First-principles data

[DFT-HSE06] monoclinic ScIn7N8 (C2/m), O_N defect (site 1 of 4), substituted fraction x = 1/16 (remark: doubtful: it includes the strain energy of another functional's geometry): substitution energy = -2.08 eV